Simulation summary

Q: What does hybrid DFT (HSE06) give for the (010) surface of Al5O3N3 (Pmm2) (ending in AlN over O, from the bulk band edges)?
A: The ionization potential (IP) is 6.42 eV.

Q: What does DFT (r2SCAN) give for the (10-11) hexagonal sodium peroxide surface (#189) (outermost layer half a plane of Na, subsurface Na and O, from the bulk band edges)?
A: The EA is 0.41 eV.

Q: What does DFT (r2SCAN) give for the (100) tetragonal ScZrAl2 surface (#123) (outermost layer half a plane of Al, subsurface ScZr)?
A: The out-of-plane displacement of outer aluminum atoms (positive away from the slab centre) is -0.21 Å.

Q: What does r2SCAN+U give for the (01-12) surface of CaCo(CO3)2 (R-3) (ending in half a plane of O over C, O, half a plane of O and CaCo, from the bulk band edges)?
A: The EA is 3.55 eV.